Within DFT-PBEsol, the (10-10) surface of UIrSn in P-62m (18.9 Å film) is found to have a mean nearest-neighbour (NN) spacing of 2.771 Å, a geometric slab thickness excluding atomic radii of 17.24 Å and a minimum interatomic distance of 2.671 Å.
The (11-20) surface of MnNiF6 in R-3 (4.9 Å film) was studied in DFT-r2SCAN, where its mean nearest-neighbour (NN) spacing equals 1.789 Å, its geometric slab thickness excluding atomic radii equals 4.615 Å and its minimum interatomic distance equals 1.726 Å.
Within DFT-PBEsol, a (111) surface slab of YbPb3 (about 8 Å thick, with Sn for the outermost Pb) is found to have a mean nearest-neighbour (NN) spacing of 3.312 Å, a thickness between the outermost atoms of 5.392 Å and a nearest-neighbor distance between a substituted site and the rest of the film of 3.321 Å.
The (100) surface of CdHgS2 in P-4m2 (18.6 Å film) was studied in DFT-HSE06, where its mean nearest-neighbour (NN) spacing equals 2.519 Å, its geometric slab thickness excluding atomic radii equals 17.03 Å and its minimum interatomic distance equals 2.459 Å.
Within DFT-HSE06, the monoclinic Be2Zn3SSe4(010) surface in No. 8 (7.6 Å film) is found to have a mean nearest-neighbour (NN) spacing of 2.220 Å, a geometric slab thickness excluding atomic radii of 6.268 Å and a minimum interatomic distance of 2.021 Å.
Within DFT-HSE06, a (010) slab of orthorhombic silver indium selenide (AgInSe2) in No. 33 (4.3 Å film) is found to have a mean nearest-neighbour (NN) spacing of 2.514 Å, a geometric slab thickness excluding atomic radii of 3.088 Å and a minimum interatomic distance of 2.489 Å.
Within DFT-r2SCAN, the (110) surface of Y2AgSe in Cmcm (7.8 Å film) is found to have a mean nearest-neighbour (NN) spacing of 2.837 Å, a geometric slab thickness excluding atomic radii of 6.833 Å and a minimum interatomic distance of 2.787 Å.
the hexagonal Mg3Y3Pd2Au(10-10) surface in No. 189 (19.3 Å film) was studied in DFT-r2SCAN, where its mean nearest-neighbour (NN) spacing equals 2.837 Å, its geometric slab thickness excluding atomic radii equals 17.95 Å and its minimum interatomic distance equals 2.704 Å.
Within DFT-r2SCAN, the tetragonal ScBiSe(110) surface in No. 129 (8.1 Å film) is found to have a mean nearest-neighbour (NN) spacing of 2.774 Å, a geometric slab thickness excluding atomic radii of 5.921 Å and a minimum interatomic distance of 2.566 Å.
the trigonal TiMo3Ga2C2(11-20) surface in No. 156 (7.6 Å film) was studied in DFT-r2SCAN, where its mean nearest-neighbour (NN) spacing equals 2.200 Å, its geometric slab thickness excluding atomic radii equals 6.281 Å and its minimum interatomic distance equals 1.980 Å.
the monoclinic Pb2Ti3O8(110) surface in No. 12 (10.6 Å film) was studied in DFT-HSE06, where its mean nearest-neighbour (NN) spacing equals 1.928 Å, its geometric slab thickness excluding atomic radii equals 8.707 Å and its minimum interatomic distance equals 1.725 Å.
The (100) surface of GeO2 in Pnma (7.2 Å film) was studied in DFT-HSE06, where its mean nearest-neighbour (NN) spacing equals 1.764 Å, its geometric slab thickness excluding atomic radii equals 4.437 Å and its minimum interatomic distance equals 1.697 Å.